Computed values

crystal; space group; functional; transverse sound velocity vt of the polycrystalline aggregate [km s⁻¹]; θD from the mean sound velocity [K]
MgAgGaSe2S; P1; PET-OMat-S (machine-learned potential); 1.985; 227.2